Calculated properties

- WTeSe [C2/m, No. 12]: r2SCAN+rVV10 density of states at the Fermi level 0.23 per eV per atom
- Mg14CuAl [P-6m2]: DFT (r2SCAN) stiffness coefficient c11 79.7 GPa, stiffness coefficient c12 30.2 GPa, stiffness coefficient c13 22.9 GPa, stiffness coefficient c33 87.6 GPa, stiffness coefficient c44 22.8 GPa
- Rh3InC [Pm-3m]: DFT (r2SCAN) mean atoms-in-molecules (AIM) basin volume for Rh 15.2 Å^3, mean atoms-in-molecules (AIM) basin volume for In 15.1 Å^3, mean atoms-in-molecules (AIM) basin volume for C 7.2 Å^3
- TiAg2I6O18 [R-3, No. 148]: DFT (r2SCAN) stiffness coefficient c11 71.2 GPa, stiffness coefficient c12 37.1 GPa, stiffness coefficient c13 16.9 GPa, stiffness coefficient c33 50.9 GPa, stiffness coefficient c44 25.0 GPa, stiffness coefficient c14 9.5 GPa
- IrNiMg4La2 [Amm2, No. 38]: DFT (r2SCAN) zz component of the Ni electric-field-gradient tensor in its principal axis system 5.11 ×10²¹ V/m², EFG asymmetry (Ni) 0.63, Ni quadrupolar coupling magnitude 20.0 MHz, highest-frequency Ni NQR line 10.6 MHz
- AlRu5Sc4 [P4/mmm, No. 123]: DFT (r2SCAN) ρ × λ (worst axis) 12.5 ×10⁻¹⁶ Ω m², transport spin polarization 2 %
- Zr4CSb2N [P-3m1, No. 164]: DFT (r2SCAN) average Bader charge of Zr 1.62 e, average Bader charge of C -2.21 e, average Bader charge of Sb -1.14 e, average Bader charge of N -1.97 e
- Zn6Au3Ag [P21/m, No. 11]: DFT (r2SCAN) ρ × λ (worst axis) 12.5 ×10⁻¹⁶ Ω m²
- CrRh3Ir2 [P21/m]: DFT (r2SCAN) average Bader charge of Cr 1.07 e, average Bader charge of Rh -0.11 e, average Bader charge of Ir -0.37 e
- C26H6F4N4S4 [P-1]: r2SCAN+rVV10 average Bader charge of C 0.21 e, average Bader charge of H 0.13 e, average Bader charge of N -1.22 e, average Bader charge of S 0.32 e, average Bader charge of F -0.67 e
- Na2Sb2C2O4F6 [C2/c, No. 15]: DFT (r2SCAN) m_h* (∥ b) 1.6 m0, hole effective mass along c 5.2 m0
- AmK2F7 [C2/c, No. 15]: DFT (r2SCAN) average Bader charge of K 0.91 e, average Bader charge of Am 2.91 e, average Bader charge of F -0.68 e
- AlCu6Hf [Pmm2, No. 25]: DFT (r2SCAN) stiffness coefficient c11 250 GPa, stiffness coefficient c12 109 GPa, stiffness coefficient c13 102 GPa, stiffness coefficient c22 219 GPa, stiffness coefficient c23 118 GPa, stiffness coefficient c33 232 GPa
- Ba2Pt4Ga3Sn [P-4m2]: DFT (r2SCAN) Ba 5p PDOS per atom integrated over occupied states 5.9, normalized first moment of the occupied Ba 5p projected density of states about E_F -13.25 eV, Pt 5d PDOS per atom integrated over occupied states 9.1, normalized first moment of the occupied Pt 5d projected density of states about E_F -3.24 eV, Ga 4s PDOS per atom integrated over occupied states 1.4, normalized first moment of the occupied Ga 4s projected density of states about E_F -6.40 eV
- Fe2Ru4GaAl [P4/mmm]: DFT (r2SCAN) Fe 3d PDOS per atom integrated over occupied states 6.4, normalized first moment of the occupied Fe 3d projected density of states about E_F -3.63 eV, Ru 4d PDOS per atom integrated over occupied states 7.5, normalized first moment of the occupied Ru 4d projected density of states about E_F -2.55 eV, Ga 4s PDOS per atom integrated over occupied states 1.1, normalized first moment of the occupied Ga 4s projected density of states about E_F -7.40 eV
- BaCu3 [Pmmn]: DFT (r2SCAN) enthalpy of formation 0.0 eV atom⁻¹
- Cu2BaSb4 [Fddd, No. 70]: r2SCAN+rVV10 imaginary dielectric function ε_2 (interband only) at 0.5 eV 18, imaginary dielectric function ε_2 (interband only) at 0.75 eV 15, imaginary dielectric function ε_2 (interband only) at 1 eV 13, imaginary dielectric function ε_2 (interband only) at 1.25 eV 12, imaginary dielectric function ε_2 (interband only) at 1.5 eV 17, imaginary dielectric function ε_2 (interband only) at 2 eV 16
- ordered PtTe1.5Se0.5 [C2/m, No. 12]: r2SCAN+rVV10 ρ × λ (worst axis) 29.7 ×10⁻¹⁶ Ω m²
- CaMn2P2O8 [C2/c, No. 15]: r2SCAN+U average Bader charge of Ca 1.67 e, average Bader charge of Mn 1.58 e, average Bader charge of P 3.87 e, average Bader charge of O -1.57 e
- Al9Ir3Zr2 [Cmcm, No. 63]: DFT (r2SCAN) 4d-projected local density of states at the Fermi level per eV per zirconium atom 0.41, 5d-projected local density of states at the Fermi level per eV per iridium atom 0.066, 3p-projected local density of states at the Fermi level per eV per aluminum atom 0.036
- IrRuMgO6 [P-31c, No. 163]: DFT (r2SCAN) Ru 4d PDOS per atom integrated over occupied states 5.7, normalized first moment of the occupied Ru 4d projected density of states about E_F -4.38 eV, Ir 5d PDOS per atom integrated over occupied states 6.4, normalized first moment of the occupied Ir 5d projected density of states about E_F -4.54 eV, O 2p PDOS per atom integrated over occupied states 4.9, normalized first moment of the occupied O 2p projected density of states about E_F -4.23 eV
- OsY7Br12 [R-3, No. 148]: r2SCAN+rVV10 enthalpy of formation -1.8 eV atom⁻¹
- NaYbP2S6 [P-1]: r2SCAN+rVV10 cell volume per atom 23 Å³ per atom
- SnMnAg2Te4 [Pmn21, No. 31]: r2SCAN+rVV10 Ag 4d PDOS per atom integrated over occupied states 9.9, centroid of the occupied Ag 4d PDOS (E_VBM = 0) -3.95 eV, Mn 3d PDOS per atom integrated over occupied states 5.4, centroid of the occupied Mn 3d PDOS (E_VBM = 0) -3.39 eV, Sn 5s PDOS per atom integrated over occupied states 1.4, centroid of the occupied Sn 5s PDOS (E_VBM = 0) -8.27 eV
- ZnCo4Nb [F-43m, No. 216]: DFT (r2SCAN) absorption cross section per unit volume of a small sphere in water from 400 to 700 nm 11 μm²/μm³, absorption cross section per unit volume of a small sphere in water from 700 to 1350 nm 3.9 μm²/μm³
- PtCdCuO4 [Imma, No. 74]: r2SCAN+U enthalpy of formation -1.0 eV atom⁻¹
- Rb3Ta2AsS11 [Cc]: r2SCAN+rVV10 Rb 4p PDOS per atom integrated over occupied states 6.0, centroid of the occupied Rb 4p PDOS (E_VBM = 0) -10.12 eV, Ta 5d PDOS per atom integrated over occupied states 3.7, As 4s PDOS per atom integrated over occupied states 1.7, centroid of the occupied As 4s PDOS (E_VBM = 0) -10.49 eV, As 4p PDOS per atom integrated over occupied states 2.8
- Y2Ni4CuGa3 [P-4m2]: DFT (r2SCAN) intensity reflection coefficient at 450 nm 57 %, intensity reflection coefficient at 550 nm 57 %, intensity reflection coefficient at 633 nm 58 %, intensity reflection coefficient at 650 nm 59 %
- CuNa4TeO6 [C2/c, No. 15]: r2SCAN+U enthalpy of formation -1.6 eV atom⁻¹
- AlTlF4 [P4/mmm, No. 123]: r2SCAN shifted to the HSE06 gap RI at 589 nm (polarization ⊥ c) 1.72, refractive index along the c axis at 589 nm 1.65
- Ni16La7 [I-42m, No. 121]: DFT (r2SCAN) absorption cross section per unit volume of a small sphere in water from 400 to 700 nm 12 μm²/μm³, absorption cross section per unit volume of a small sphere in water from 700 to 1350 nm 4.1 μm²/μm³
- Sn2AuLa5 [Pbam, No. 55]: DFT (r2SCAN) intensity reflection coefficient at 450 nm 46 %, intensity reflection coefficient at 550 nm 49 %, intensity reflection coefficient at 633 nm 52 %, intensity reflection coefficient at 650 nm 52 %